## titanium diboride (No. 191), In impurity, element-rich limits at μ$_{i}$ = μ$_{i}$(pure element) or where a vacancy formation energy reaches zero, other compounds neglected
r2SCAN results
remark: this method missed its lab check; may not be converged with the cell's size; this route is in doubt
equilibrium E$_{a}$ for Ti-vacancy-assisted diffusion from the ground-state site, Ti-rich: 10.66 eV
equilibrium activation energy Q for diffusion via Ti vacancies in the B-rich limit, measured from its lowest-energy site: 7.29 eV

## TiSi (Pnma), dissolved Y, rich limits set by the pure elements or spontaneous vacancies, ignoring other compounds
PBEsol on r2SCAN geometries results
remark: the same calculation in r2SCAN missed its lab check
equilibrium E$_{a}$ for Ti-vacancy-assisted diffusion from the ground-state site, Ti-rich: 6.71 eV
equilibrium activation energy Q for diffusion via Ti vacancies in the Si-rich limit, measured from its lowest-energy site: 5.00 eV

## dititanium nitride (No. 136), Ga impurity, element-rich limits at μ$_{i}$ = μ$_{i}$(pure element) or where a vacancy formation energy reaches zero, other compounds neglected
r2SCAN results
remark: this method missed its lab check; this route is in doubt
equilibrium E$_{a}$ for Ti-vacancy-assisted diffusion from the ground-state site, Ti-rich: 6.62 eV
equilibrium activation energy Q for diffusion via Ti vacancies in the N-rich limit, measured from its lowest-energy site: 3.56 eV